Calculations on InCo₂P₂ (I4/mmm) with DFT-PBEsol yield a density of 6.05 g/cm³ and an electronic DOS g(E_F) of 0.41 per eV per atom. Calculations on Pt₄RhRu₂H (I4/mmm) with DFT-r2SCAN yield a density of 17.29 g/cm³, an energy above the convex hull of competing phases of 79 meV per atom, a cohesive energy of 5.34 eV/atom and an electronic DOS g(E_F) of 1.10 per eV per atom. Calculations on OsP (Pnma) with DFT-r2SCAN yield a density of 13.06 g/cm³, a cohesive energy of 5.99 eV/atom and an electronic DOS g(E_F) of 0.133 per eV per atom. Calculations on TcLuSrH₆ (R3m) with DFT-r2SCAN yield a density of 6.03 g/cm³ and a cohesive energy of 3.48 eV/atom. In experiments on SiSe2 (Ibam), the density is 3.65 g/cm³. In experiments on SiSe2 (phase not stated), the cohesive energy is 3.61 eV per atom (heats of formation). With r²SCAN+rVV10, we obtain for orthorhombic SiSe₂ (Ibam) a density of 3.68 g/cm³, an energy above the convex hull of competing phases of 15 meV per atom and a cohesive energy of 3.90 eV/atom. With DFT-r2SCAN, we obtain for CuK₂CsSi₄ (Ama2) a density of 2.52 g/cm³, an energy above the convex hull of competing phases of 30 meV per atom and a cohesive energy of 3.22 eV/atom. When NbO2 (I41/a) is measured, the density is 5.9 g/cm³ (single crystal, 293 K). When NbO2 (tetragonal, I41/a) is measured, the cohesive energy is 6.9272 eV per atom (0 K). Calculations on NbO2 (I41/amd) with DFT-r2SCAN yield a density of 5.85 g/cm³, an energy above the convex hull of competing phases of 72 meV per atom, a cohesive energy of 6.76 eV/atom and an electronic DOS g(E_F) of 0.24 per eV per atom. Calculations on CdMgSi₂As₄ (Pc) with r²SCAN+rVV10 yield a density of 4.35 g/cm³, an energy above the convex hull of competing phases of 3 meV per atom and a cohesive energy of 3.42 eV/atom. With r²SCAN+rVV10, we obtain for RhScO₃ (R-3) a density of 5.89 g/cm³, an energy above the convex hull of competing phases of 75 meV per atom and a cohesive energy of 6.07 eV/atom. With DFT-r2SCAN, we obtain for LuMgNi2B8 (Amm2) a density of 6.24 g/cm³, a cohesive energy of 5.79 eV/atom and an electronic DOS g(E_F) of 0.203 per eV per atom. Calculations on In₄TiHf₂ (P4/mbm) with DFT-r2SCAN yield a density of 8.94 g/cm³, an energy above the convex hull of competing phases of 137 meV per atom, a cohesive energy of 3.98 eV/atom and an electronic DOS g(E_F) of 0.72 per eV per atom. With r²SCAN+D4, we obtain for VCO₄ (Cmm2) a density of 2.62 g/cm³ and an energy above the convex hull of competing phases of 139 meV per atom.